{"formula": "Pd3Co7", "sg": "P-6m2, No. 187", "xc": "r²SCAN", "total spin moment ms of the cell [Bohr magnetons]": 41.94, "largest local magnetic moment (spin contribution) [Bohr magnetons]": 2.098}
{"formula": "La2Pd3Zn6", "sg": "P-62m", "case": "(10-10) surface, 13.2 Å film", "xc": "HISS", "remark": "doubtful: it includes the strain energy of another functional's geometry", "surface energy per unit area [J/m2]": 1.1}
{"formula": "γ-MoC", "sg": "P-6m2", "case": "Ca substituting for Mo, 1 in 18", "xc": "r²SCAN", "lattice constant a [Å]": 2.937, "c [Å]": 2.827, "mean distance between the dopant and its 6 nearest neighbours [Å]": 2.357, "relative change in volume per atom [%]": 2.110}
{"formula": "At (astatine)", "sg": "Cmce, No. 64", "case": "isolated sheet, 1-layer slab", "xc": "MGGAC", "VBM depth below vacuum [eV]": 6.1}